First-principles data

Task: estimate the DFT-PBE result for the (010) surface of Sc2GaN3 (space group Immm) (4.5 Å film).
Answer: electron affinity (EA) 2.68 eV

Q: What does DFT-PBE give for AlN$_{3}$Zr$_{2}$(001) surface (space group I4/mmm, #139) (20.0 Å thick) (remark: doubtful: it includes the strain energy of another functional's geometry)?
A: The surface energy per unit area is 1.53 J m-2.